Calculated properties

Ga6BiPO14 (R3m) by hybrid DFT (HSE06) (remark: doubtful: it includes the strain energy of another functional's geometry) → Ga₃PO₇–Ga₃BiO₇ mixing energy (R3m endmembers as reference) 25.42 meV atom⁻¹